formula & system & functional & remark & vacancy formation energy (relative to N2 at 0 K, uncorrected) [eV] \\
\hline
Pt(111)/wz-Al$_{0.67}$Sc$_{0.33}$N(0001)/Pt(111) heterostructure under short-circuit conditions & 8 cation planes thick, ordered alloy with zigzag chains of the rarer cation, fcc Pt strained to fit the film, abrupt single-domain model, polarized from bottom to top, with one N vacancy in the layer of cation plane 6 from the bottom, one per 55 Å², neutral cell & RPBE on r2SCAN+rVV10 geometries & not checked against measurements & 3.01 \\